DFT results

SrAg9Zn3 (C2/m), neutral Zn vacancy (10-fold site), 26-atom cell by HSE06 → density of states within about 0.4 eV of the Fermi level 0.286 states/eV per atom
Pt4SSe6Te (P1) by GFN1-xTB (tight binding) → density of states within about 0.4 eV of the Fermi level 0.298 states/eV per atom
La3Rh18GaSi11 (C2, #5) by PBEsol → density of states within about 0.4 eV of the Fermi level 0.371 states/eV per atom
SrCu2Si2 (I4/mmm, #139), Pt_Cu, 1/10 substitution by HSE06 → density of states within about 0.4 eV of the Fermi level 0.284 states/eV per atom
TiCu2 (P6/mmm, #191), Nb_Ti, 1/9 substitution by vdW-DF3-opt1 → density of states within about 0.4 eV of the Fermi level 0.644 states/eV per atom
Mg2Sc3Hf (P4/mmm, #123), In_Mg, 1/8 substitution by r2SCAN+SOC → density of states within about 0.4 eV of the Fermi level 0.951 states/eV per atom
LaRh2P2 (Cmme, #67) by SOGGA11 → density of states within about 0.4 eV of the Fermi level 0.528 states/eV per atom
Ti2Pt2SSe7 (P3m1), neutral S-on-Se antisite (site 2 of 7), 36-atom cell by mBEEF → density of states within about 0.4 eV of the Fermi level 0.312 states/eV per atom
TiTaNi2Si4 (Pmm2) by SCAN+rVV10 → density of states within about 0.4 eV of the Fermi level 0.559 states/eV per atom
h-W2N3 by SCAN+rVV10 → density of states within about 0.4 eV of the Fermi level 0.350 states/eV per atom
MgMnSn4 (Fmmm, #69) by r2SCAN → density of states within about 0.4 eV of the Fermi level 0.469 states/eV per atom, largest spin moment on one atom 3.685 μB
Au4SnGeSb2 (Imma, #74) by optB88-vdW → density of states within about 0.4 eV of the Fermi level 0.418 states/eV per atom
SnGe7 (R3, #146), In_Ge (site 1 of 3), 1/28 substitution by PBEsol → density of states within about 0.4 eV of the Fermi level 0.261 states/eV per atom
TaVMo (Imma, #74) by OFR2 → density of states within about 0.4 eV of the Fermi level 0.550 states/eV per atom
MgAg12Sn3 (P4/mmm, #123) by r2SCAN → density of states within about 0.4 eV of the Fermi level 0.299 states/eV per atom
Zr3Pd4P4 (Immm), neutral P vacancy (8-fold site), 33-atom cell by HISS → density of states within about 0.4 eV of the Fermi level 0.248 states/eV per atom